Computed values

formula	system	method	remark	base-10 logarithm of the rate constant (s⁻¹) at 300 °C, with the adsorbed state as the initial state	base-10 logarithm of the rate constant (s⁻¹) at 400 °C, with the adsorbed state as the initial state
α-quartz SiO$_{2}$(0001) with 9.7 geminal silanol groups per nm²	reaction O-H* + AlMe3 → O-AlMe2* + CH4 (first ligand exchange), surface cell area 1.44 nm²	transition-state theory on rev-vdW-DF2//r2SCAN+rVV10	r2SCAN+rVV10 missed its lab check on barriers	8.7	9.2